DFT results

Hf8BC3N4 in R-3m by PBEsol -> density 13.23 g/cm³, energy above competing phases 40 meV/atom, states at Fermi level 0.22 per eV per atom
spinel Li2ZnMn3O8 (100) surface by r2SCAN -> ionization potential 5.50 eV
LiAgF4 in #15 by r2SCAN+rVV10 -> density 4.54 g/cm³, energy above competing phases -48 meV/atom, cohesive energy 3.29 eV/atom
Li4ZnGe2Te3S4 in Cc by HSE06 -> calculated band gap 2.67 eV
NbIr3PdAl in #12 by r2SCAN -> energy of formation -0.71 eV per atom
Cd3ZnTe2Se2 in #31 by r2SCAN+rVV10 -> bulk modulus 50 GPa
Zr4O6(OH)4·H2O in #15 by DD-r2SCANH with spin-orbit coupling -> calculated band gap 6.75 eV
Sr6Cd2As2S5 in #166 by HSE06 -> calculated band gap 1.68 eV
RhPdCu2ZnAl3 (110) surface in #99 by BEEF-vdW, on RPBE's structures -> adsorption energy of H by BEEF-vdW -0.13 eV
CsMgBi in Pnma by r2SCAN+rVV10 -> volume 35.3 Å³ per atom
CuHgBeAlTe4 in #82 by r2SCAN -> density 6.04 g/cm³, energy above competing phases 15 meV/atom, cohesive energy 2.97 eV/atom
BaSiAs2 in #122 by HSE06 -> calculated least direct gap 1.22 eV, calculated band gap with spin-orbit coupling 1.21 eV, density 4.83 g/cm³, energy above competing phases 26 meV/atom